First-principles data

- LaMnOTe2 (C2/m): r²SCAN per-axis rms displacement of La atoms from equilibrium at 298 K 0.095 Å, per-axis rms displacement of Mn atoms from equilibrium at 298 K 0.103 Å, per-axis rms displacement of O atoms from equilibrium at 298 K 0.101 Å, per-axis rms displacement of Te atoms from equilibrium at 298 K 0.102 Å